First-principles data

Formula	Symmetry	Method	Remark	top zone-centre optical mode [cm^-1]
NiGeO3	R3c	PBEsol	not the ground state; without LO-TO splitting	682
Ba2AlTaO6	Fm-3m	LDA	without LO-TO splitting	799
Mn2GaBi3	P-4m2	PET-OMat-S (machine-learned potential)	without LO-TO splitting	152
Nb4Ni	C2/m	PBEsol	without LO-TO splitting	230